* tetragonal Ti2CN (P4/mmm, no. 123), neutral v_N defect, supercell size: 32 atoms: PBEsol average DOS within approximately ±0.4 eV of the Fermi level 0.297 states/eV per atom
* FePd (R-3m), (11-20) surface, 5.4 Å film: LDA average DOS within approximately ±0.2 eV of the Fermi level 0.923 states/eV per atom, spin polarization near EF -70.38 %, largest local spin magnetic moment μ_spin 3.145 μB
* rhombohedral FeNi (R-3m, no. 166), (11-20) face, thickness t = 3.8 Å: PBE work function φ 4.24 eV
* GaAl4As5 (Cm): PBEsol average volume per atom 22.8 Å3/atom